First-principles data

CsAgPo (P4/nmm)
functional: r2SCAN
volume: 38.6 Å³ per atom

intermetallic Sc2IrAg (P4/mmm)
functional: rMS-RPBEl
calculated band gap Eg: 0.00 eV

iron germanide Fe9Ge (C2/m), pressure: 5 GPa
functional: HSE06
electronic density of states near the Fermi level (within about 0.2 eV): 0.342 states/eV per atom
spin polarization ratio near the Fermi energy: -33.49 %
largest atomic spin magnetic moment: 3.040 μ_B

PbZn3TeSe3 (Pm)
functional: PET-MAD-S 1.6 (machine-learned potential)
bulk modulus K: 41 GPa